Simulation summary

A neutral Se vacancy (site 1 of 6) in TaWMoSe6 (space group Cm) (27-atom cell, from the pure elements) was studied in HSE06 (remark: doubtful: it includes the strain energy of another functional's geometry), where its energy of formation equals 2.97 eV.
Within SevenNet-0 (machine-learned potential), a neutral vacant Mg site (Va_{Mg}) (site 3 of 3) in Mg7Sb (space group P-6m2) (48-atom cell, Mg-rich) is found to have an energy of formation of 0.31 eV.
Within r²SCAN, a neutral Ga interstitial in ZnGa6SnN8 (space group Pm) (32-atom cell, from the pure elements) is found to have an energy of formation of 6.35 eV.
Within SG4, neutral antisite Pd on the Ge sublattice (Pd_{Ge}) in Sr2Pd3Ge (space group R-3m) (24-atom cell, from the pure elements) is found to have an energy of formation of 0.28 eV.
Within r²SCAN, a neutral vacant Sb site (Va_{Sb}) in InSbTe2 (space group P4/mmm) (32-atom cell, from the pure elements) (remark: doubtful) is found to have an energy of formation of -0.37 eV.
Within HSE06, neutral antisite Ge on the Ti sublattice (Ge_{Ti}) (next to 4 Ge and 1 Si) in ordered TiVGe0.5Si0.5 (space group P4mm) (24-atom cell, from the pure elements) (remark: doubtful: it includes the strain energy of another functional's geometry) is found to have an energy of formation of 3.76 eV.
Within HSE06, a neutral Cu interstitial in InGa6Sb7 (space group R3m) (42-atom cell, from the pure elements) (remark: doubtful: it includes the strain energy of another functional's geometry) is found to have an energy of formation of 1.63 eV.
Within PET-MAD-S 1.6 (machine-learned potential), a neutral Zr vacancy (site 2 of 2) in HfZr2TaSe8 (space group P2/m) (24-atom cell, from the pure elements) (remark: doubtful: it includes the strain energy of another functional's geometry) is found to have an energy of formation of 6.94 eV.